DFT results

Formula & Symmetry & Theory & Net magnetic moment [μB per atom] \\
\hline
AgCdAlTe$_3$ & No. 81 & r2SCAN+rVV10 & 0.00 \\